An atomically thin sheet of ordered MoS1.5Se0.5 was studied in GFN1-xTB (tight binding), where its conduction-band effective mass equals 0.55 mₑ.
Within DFT-PBEsol, cubic perovskite CaHfO3 [Pm-3m] (at 3 GPa) is found to have a conduction-band effective mass of 0.49 mₑ.
Cd3PbS4 [R3m] was studied in DFT-r2SCAN, where its conduction-band effective mass equals 0.29 mₑ.
Within vdW-DF2, Be3HgCdSe5 [Imm2] (uniaxial [100] strain of -1.2%) is found to have a conduction-band effective mass of 0.15 mₑ.
CuAu-ordered Ga0.5Al0.5As [P-4m2] (uniaxial [100] strain of -3%) was studied in r2SCAN+D4, where its conduction-band effective mass equals 0.16 mₑ.
ordered Ba0.5Sr0.5TiO3 [Fm-3m] (uniaxial [111] strain of -3%) was studied in DFT-PBEsol, where its conduction-band effective mass equals 0.53 mₑ.
rock-salt NaBr [Fm-3m] (under biaxial strain of -3.6% in the (001) plane, other dimensions fixed) was studied in DFT-PBEsol, where its conduction-band effective mass equals 0.30 mₑ.
Within DFT-PBE, Sn3HfO8 [P2/m] (under biaxial strain of +2.4% in the (001) plane, other dimensions fixed) is found to have a conduction-band effective mass of 0.19 mₑ.
Sn2ZrSiO8 [P3m1] was studied in DFT-r2SCAN, where its conduction-band effective mass equals 0.77 mₑ.
Within DFT (LDA), AlCuI3Br [Cm] is found to have a conduction-band effective mass of 0.61 mₑ.
GaAl2N3 [Immm] was studied in DFT-PBEsol, where its conduction-band effective mass equals 0.37 mₑ.
A sheet of HfZrSe4 (+1% biaxial strain in its plane) was studied in rSCAN (remark: doubtful), where its conduction-band effective mass equals 0.34 mₑ.
Within DFT-PBEsol, ordered In0.2Ga0.4Al0.4P [R3m] (under biaxial strain of +3% in the (11-20) plane, other dimensions fixed) is found to have a conduction-band effective mass of 0.10 mₑ.
ordered Sc0.5In0.5N [P3m1] was studied in DFT-PBEsol, where its conduction-band effective mass equals 0.20 mₑ.
BN [P-6m2] (under biaxial strain of +4.5% in the (0001) plane, other dimensions fixed) was studied in DFT (LDA) (remark: doubtful), where its conduction-band effective mass equals 0.97 mₑ.
Within DFT-PBEsol, SnSi5C6 [P3m1] is found to have a conduction-band effective mass of 0.41 mₑ.
Within DFT-PBEsol, RbCs2Cl3 [I4/mmm] is found to have a conduction-band effective mass of 0.41 mₑ.
ordered MgSe0.4Te0.6 [R-3m] was studied in DFT (LDA), where its conduction-band effective mass equals 0.24 mₑ.
AlGa5N6 [Cm] was studied in DFT-PBE, where its conduction-band effective mass equals 0.18 mₑ.
Within DFT-r2SCAN, ordered Hf0.25Zr0.75S2 [I-42m] (under 0.5 GPa) is found to have a conduction-band effective mass of 0.32 mₑ.
Within DFT-PBE, AlGa2ScO6 [R3] is found to have a conduction-band effective mass of 0.36 mₑ.
MnO2 [P42nm] (+1% strain along the [110] axis, no transverse cell relaxation) was studied in DFT-PBE, where its conduction-band effective mass equals 1.35 mₑ.
Within DFT-r2SCAN, VCaAsO6 [Cm] (ε_biax = -1% in the (001) plane) (remark: doubtful) is found to have a conduction-band effective mass of 4.43 mₑ.
Mg2Zn3O5 [Imm2] was studied in DFT-r2SCAN, where its conduction-band effective mass equals 0.28 mₑ.
PbMgSe2 [R3m] was studied in RPBE+U, where its conduction-band effective mass equals 0.55 mₑ.
Within MS2, sinoite (Si2N2O) (uniaxial [001] strain of +2%) is found to have a conduction-band effective mass of 0.45 mₑ.
Ga2CS [R3m] was studied in DFT-PBEsol, where its conduction-band effective mass equals 0.31 mₑ.
Within DFT-PBE, ordered Hf0.75Zr0.25O2 [Pmm2] (ε_biax = -1.6% in the (100) plane) is found to have a conduction-band effective mass of 0.82 mₑ.
MgSnO2 [P4/nmm] was studied in DFT (LDA), where its conduction-band effective mass equals 0.39 mₑ.
Within DFT-PBEsol, petedunnite (ZnCaSi2O6) [C2/c] is found to have a conduction-band effective mass of 0.40 mₑ.
LiK5Se3 [P-62m] was studied in DFT-r2SCAN, where its conduction-band effective mass equals 0.33 mₑ.
Within DFT-PBE, HgPbSSe [P3m1] (remark: doubtful: the gap is so narrow that the bands may be inverted) is found to have a conduction-band effective mass of 0.08 mₑ.